Calculations on holes in the valence band of HoAl3B4O12 (R32, No. 155) with DFT-HSE06 (remark: The holes are so heavy that they may hop rather than move in bands, which the calculation assumes) yield a Seebeck coefficient S at T = 900 K and doping concentration 1e+18 cm⁻³ of 968 uV/K, a Seebeck coefficient S at T = 900 K and doping concentration 1e+19 cm⁻³ of 769 uV/K, a Seebeck coefficient S at T = 900 K and doping concentration 1e+20 cm⁻³ of 571 uV/K and a Seebeck coefficient S at T = 900 K and doping concentration 1e+21 cm⁻³ of 373 uV/K. Calculations on electrons in zinc-blende AlP (F-43m) with r²SCAN with spin–orbit coupling yield a Seebeck coefficient S at T = 900 K and doping concentration 1e+18 cm⁻³ of -607 uV/K, a Seebeck coefficient S at T = 900 K and doping concentration 1e+19 cm⁻³ of -409 uV/K, a Seebeck coefficient S at T = 900 K and doping concentration 1e+20 cm⁻³ of -220 uV/K and a Seebeck coefficient S at T = 900 K and doping concentration 1e+21 cm⁻³ of -83 uV/K. Calculations on conduction-band electrons in perovskite RhBiO3 with r²SCAN with spin–orbit coupling (remark: The undoped crystal's own electrons and holes change the coefficient by 10 μV/K or more up to 10¹⁹ per cm³ at 600 K and up to 10²⁰ at 900 K, and the second set's often at heavier doping and lower temperature too. Those values hang on the gap, and on giving electrons and holes the same relaxation time. r2SCAN usually makes a gap too narrow. HSE06 gives these bands a gap of 1.65 eV) yield a Seebeck coefficient S at T = 900 K and doping concentration 1e+18 cm⁻³ of -78 uV/K, a Seebeck coefficient S at T = 900 K and doping concentration 1e+19 cm⁻³ of -164 uV/K, a Seebeck coefficient S at T = 900 K and doping concentration 1e+20 cm⁻³ of -358 uV/K and a Seebeck coefficient S at T = 900 K and doping concentration 1e+21 cm⁻³ of -206 uV/K. Calculations on conduction-band electrons in Cs2PSe5 (P-1, No. 2) with HSE06 with spin–orbit coupling yield a Seebeck coefficient S at T = 900 K and doping concentration 1e+18 cm⁻³ of -672 uV/K, a Seebeck coefficient S at T = 900 K and doping concentration 1e+19 cm⁻³ of -474 uV/K, a Seebeck coefficient S at T = 900 K and doping concentration 1e+20 cm⁻³ of -276 uV/K and a Seebeck coefficient S at T = 900 K and doping concentration 1e+21 cm⁻³ of -76 uV/K.